When ordered Ga₀.₅Al₀.₅F₃ (R3̄) is calculated with r²SCAN, the average electron effective mass is 0.59 m0.
When CaSnSe2 (R-3m) is calculated with r2SCAN+rVV10, the average electron effective mass is 0.26 m0.
When F₃Ge (P4₂/mcm) is calculated with r²SCAN, the average electron effective mass is 0.66 m0.
We ran r²SCAN on Li2PbZrF8 (I-4) and found that its average electron effective mass is 25.00 m0.
When Tl₂Cu₂ZrSe₄ (thallium copper zirconium selenide) (C2/m) is calculated with r²SCAN, the average electron effective mass is 0.48 m0.
We ran r2SCAN+rVV10 on Tl₂AuBr₄ (thallium gold bromide) (P4/mmm) and found that its average electron effective mass is 1.90 m0.
When B₆CdH₁₂N₄O₁₀ (Fdd2) is calculated with r2SCAN+rVV10, the average electron effective mass is 0.57 m0.
When H₂MnO₁₀P₂V (P1̄) is calculated with r2SCAN+U, the average electron effective mass is 1.70 m0.
We ran r²SCAN on iridium(IV) fluoride (P2₁2₁2₁) and found that its average electron effective mass is 7.20 m0.
We ran r2SCAN+rVV10 on C₁₂H₁₆ClN₅O₂S (P1̄) and found that its average electron effective mass is 47.00 m0.
We ran r2SCAN+rVV10 on Mg₂In₂Se₅ (magnesium indium selenide) (P3̄m1) and found that its average electron effective mass is 0.16 m0.
When C₆H₁₄F₄N₂O₂Zr (P1̄) is calculated with r2SCAN+rVV10, the average electron effective mass is 13.00 m0.
When Ba₂CClIN₂ (Cm) is calculated with r2SCAN+rVV10, the average electron effective mass is 0.51 m0.
When ordered Hf₀.₇₅Ti₀.₂₅S₂ (R3̄m) is calculated with r2SCAN+rVV10, the average electron effective mass is 0.76 m0.
We ran r2SCAN+U+rVV10 on K₂VCl₆ (potassium vanadium chloride) (Pnnm) and found that its average electron effective mass is 2.30 m0.
We ran r2SCAN+rVV10 on Sn4SeS3 (Pm) and found that its average electron effective mass is 0.27 m0.
When CdZnO2 (R3m) is calculated with r²SCAN, the average electron effective mass is 0.12 m0.
When AmBBaCuO₅ (P4bm) is calculated with r²SCAN, the average electron effective mass is 1.60 m0.
We ran r²SCAN on BaAg₂TiS₄ (barium silver titanium sulfide) (I222) and found that its average electron effective mass is 1.10 m0.
When AgO₈S₂V (C2/m) is calculated with r2SCAN+U, the average electron effective mass is 3.40 m0.
When C₁₆H₂₆NiO₂S₄ (P1̄) is calculated with r2SCAN+rVV10, the average electron effective mass is 13.00 m0.
We ran r2SCAN+rVV10 on beryllium imide (P4/nmm) and found that its average electron effective mass is 0.51 m0.
When C₈H₂O₃Cl₂ (C2/c) is calculated with r2SCAN+rVV10, the average electron effective mass is 7.10 m0.
We ran r²SCAN on CaLiO₉P₃ (P1̄) and found that its average electron effective mass is 0.55 m0.